DFT results

monoclinic Rh5Ir (C2/m) by r2SCAN meta-GGA -> nearest neighbours (Rh–Ir) 2.68 Å, nearest neighbours (Rh–Rh) 2.68 Å
orthorhombic V3O7 (Pmmn) by r2SCAN+U+rVV10 -> nearest neighbours (V–O) 1.58 Å
Ag2U3Se8 (P-1) by r2SCAN+rVV10 -> nearest neighbours (Ag–Se) 2.61 Å, nearest neighbours (U–Se) 2.72 Å
BaAu2GeTe4 (I222) by r2SCAN+rVV10 -> nearest neighbours (Ge–Te) 2.61 Å, nearest neighbours (Au–Te) 2.62 Å, nearest neighbours (Ba–Te) 3.59 Å
Rb2SrU2S7 (I4/mmm) by r2SCAN+rVV10 -> nearest neighbours (U–S) 2.45 Å, nearest neighbours (Rb–S) 3.32 Å, nearest neighbours (Sr–S) 3.44 Å
Tl3Ce3GeSe8 (R-3m) by r2SCAN+rVV10 -> nearest neighbours (Ge–Se) 2.84 Å, nearest neighbours (Ce–Se) 2.87 Å, nearest neighbours (Tl–Se) 3.25 Å
monoclinic C2H12ClNNa2O8P2 (P21/m) by r2SCAN+rVV10 -> nearest neighbours (Na–O) 2.33 Å
monoclinic BaCuRuO5 (C2/c) by r2SCAN+U -> nearest neighbours (Cu–O) 1.87 Å, nearest neighbours (Ru–O) 1.90 Å, nearest neighbours (Ba–O) 2.63 Å
Rb2PrUS4 (P2/m) by r2SCAN+rVV10 -> nearest neighbours (U–S) 2.84 Å, nearest neighbours (Pr–S) 2.88 Å, nearest neighbours (Rb–S) 3.31 Å
trigonal SrBiPtO6 (P312) by r2SCAN meta-GGA -> nearest neighbours (Pt–O) 1.97 Å, nearest neighbours (Bi–O) 2.13 Å, nearest neighbours (Sr–O) 2.52 Å
HfFe4Ir (F-43m) by r2SCAN meta-GGA -> nearest neighbours (Fe–Fe) 2.42 Å, nearest neighbours (Fe–Ir) 2.84 Å, nearest neighbours (Hf–Fe) 2.85 Å
tetragonal MnPd4Au4 (I4/mmm) by r2SCAN meta-GGA -> nearest neighbours (Au–Au) 2.80 Å, nearest neighbours (Mn–Pd) 2.80 Å